First-principles data

Crystal; Symmetry; System; Theory; Remark; Average electron effective mass [m_0]
Y3BiO4Se2; Amm2; -1% biaxial strain in the (010) plane; LDA; -; 0.93
Zr3Si3N8; R-3m; -; GLLB-SC; -; 0.60
Sn2HfS6; P-3m1; -; GGA-PBEsol; -; 0.50
Zn4SiGe3N8; P1; +2.4% uniaxial strain along [010], other dimensions held; r²SCAN; -; 0.23
Mg4GeSiO8; P3m1; -0.8% uniaxial strain along [0001]; rev-vdW-DF2; -; 0.41
SnCO4; P321; -; r²SCAN; -; 0.38
GaAlB2N4; Cm; -; GGA-PBEsol; doubtful; 0.73
Sn4Se5S3; Cm; -1% uniaxial strain along [100]; GGA-PBE; -; 0.32
HfSi4C5; R3m; -; GGA-PBEsol; -; 1.01
Sr2HfSnO6; I4/m; -; r²SCAN; -; 0.39
Ca6PAsCl6; P4/mmm; -; GGA-PBEsol; -; 0.42
Al4As3Sb; R3m; +2.4% biaxial strain in the (10-10) plane; GGA-PBE; doubtful; 0.34